Simulation summary

scandium tantalate (No. 13), at the lattice parameters of DyTaO₄ by DFT-PBEsol → elastic Debye temperature 399.3 K
rock-salt zinc telluride by PET-OMat-S (machine-learned potential) → elastic Debye temperature 232.5 K [observed: ZnTe (cubic, F-43m): Debye temperature = 225 K (single crystal)]
Al1 C2 Hf1 (No. 123) by DFT-PBE → elastic Debye temperature 527.9 K
As3 Ga7 In1 P5 (No. 8) by MACE-MPA-0 (machine-learned potential) → elastic Debye temperature 346.9 K
open-framework silicon (Si24) by r2SCAN+rVV10 (remark: doubtful) → elastic Debye temperature 579.2 K [observed: Si (diamond, Fd-3m): Debye temperature = 640 K (300 K)]
Al2PSb (P3m1) by DFT-PBEsol → elastic Debye temperature 357.4 K
La2 O6 Pb1 Sn1 (No. 148) by PBE+U → elastic Debye temperature 311.9 K
GaAlInN3 (P3m1) by DFT-PBEsol → elastic Debye temperature 668.0 K
B4 Th1 Ti1 (No. 65) by DFT-PBEsol → elastic Debye temperature 706.6 K
Al1 Ga1 In2 Sb4 (No. 6) by PET-OMAD-S (machine-learned potential) → elastic Debye temperature 208.7 K
Ge2 N8 Si3 Sn1 (No. 5) by SevenNet-0 (machine-learned potential) → elastic Debye temperature 646.7 K
Cu1 O2 Pb1 (No. 123) by DFT-PBEsol → elastic Debye temperature 322.3 K
ordered Sn₀.₂₅Ge₀.₅₆₂₅Si₀.₁₈₇₅ (No. 8) by MACE-MPA-0 (machine-learned potential) → elastic Debye temperature 264.8 K
chalcopyrite lithium indium telluride (No. 122) by PBE+D3 → elastic Debye temperature 173.6 K
Ba1 O2 Pd1 (No. 123) by SevenNet-l3i5 (machine-learned potential) → elastic Debye temperature 336.8 K
double hexagonal close-packed lanthanum, initially P63/mmc by DFT (LDA) → elastic Debye temperature 159.6 K [observed: Debye temperature = 142 K (double hcp (α), 0 K)]